DFT results

Crystal; Space group; System; Functional; Remark; Result; experimental value
Sb3AlN3P; P3m1; -; PBEsol; -; heat of formation 0.17 eV per atom; -
Pt5Cu4; I4/mmm; -; SG4; -; heat of formation -0.09 eV per atom; -
Mo3TiTa2; P4/mmm; -; PBEsol; -; volume 16.0 Å³ per atom; -
Ga2BP3; Cmc2_1; +1.5% uniaxial strain parallel to [010]; PBEsol; -; volume 16.9 Å³ per atom; -
NaK3Rb2Cs2S4; Fmm2; -; r²SCAN; -; "max. Γ phonon freq. (computed cell) 194.2 cm-1; ΔH_mix relative to CsRbNa2S2 (P4mm) and CsRbK2S2 (P4mm) 11.59 meV/atom"; -
scandium sesquiselenide; P-3m1; -; r2SCANh; -; calculated energy gap 2.01 eV; Sc2Se3 (Fddd): band gap = 2.13 eV
Hf4CuGa; I422; -; HSE06; -; heat of formation -0.22 eV per atom; -
Ca2PdAu; Fm-3m; -0.5% biaxial strain in the (110) plane; HSE06; -; volume 23.2 Å³ per atom; -
NaBrF2; P63/mmc; -; r²SCAN; -; "frequency of the lowest Γ-point optical mode (negative values denote imaginary frequencies) -42.86 cm-1; ⟨ε∞⟩ 2.362; zero-frequency electronic refractive index (directional average) 1.537"; -
BeHg2ZnTe4; R3m; +1.2% biaxial strain in the (10-10) plane; r²SCAN; -; ε⊥ (normal to the (10-10) plane) -1.083 %; -
InHgMoF6; P312; -; HISS; -; largest atomic spin magnetic moment 0.633 μB; -
Ga5N4; R-3m; -; rVV10; -; heat of formation 0.06 eV per atom; -
AlCuNiPd; I-4m2; -; rMS-RPBEl; -; calculated energy gap 0.00 eV; -
AlInY4; P-6m2; -; PET-OMat-S (machine-learned potential); -; B0 53 GPa; -
Mg2Zn3Se4Te; R3m; -; PBEsol; -; frequency of the lowest Γ-point optical mode (negative values denote imaginary frequencies) 24.49 cm-1; -
TiCl3; R-3; at 3 GPa; r2SCAN+D3(BJ); -; total magnetic moment per atom 0.25 μB per atom; -
SnVZr; I4/mmm; -; r²SCAN; without LO-TO splitting; highest-frequency Γ mode without LO–TO splitting 272 cm-1; -
Sn2Pt2La; I4/mmm; -; MACE-MPA-0 (machine-learned potential); -; "isotropic shear modulus μ (Hill approximation) 14.98 GPa; Hill-averaged Young's modulus 42.55 GPa; elastic tensor component C11 117.4 GPa; elastic tensor component C12 56.93 GPa; elastic tensor component C13 90.20 GPa; elastic tensor component C33 106.0 GPa"; -
Bi4P2Se3S; Cm; -; evGW@r2SCAN; doubtful: the step to a band edge, which was taken from another method's bands, may not hold here; calculated energy gap 0.64 eV; -
InTl3Fr2Cl6; Amm2; -; r2SCAN+SOC; doubtful: the cells may differ in a second way, such as a distortion that only some of them made, so their differences needn't come from the stated change; volume 37.6 Å³ per atom; -
Al2Ga2PAs3; Fmm2; ε_biax = +0.75% in the (001) plane; PBEsol; -; frequency of the lowest Γ-point optical mode (negative values denote imaginary frequencies) 87.05 cm-1; -
NiCoRuW; Pmmm; ε_biax = +2% in the (001) plane; r2SCAN+rVV10; -; "electronic DOS in a window of about ±0.2 eV centered on the Fermi energy 0.655 states/eV per atom; ⟨vF⟩ 3.552 10⁵ m/s; electron spin polarization in an energy window around EF 24.30 %; largest atomic spin magnetic moment 1.298 μB; ΔE vs. the undeformed cell 13.16 meV/atom; mean in-plane stress σ∥ (positive = tensile) 7.911 GPa"; -
Ag2SrS2; P-3m1; -; RPA@r2SCAN; -; heat of formation -1.11 eV per atom; -
TiAg2; P4/nmm; -; PBEsol; -; B0 122 GPa; -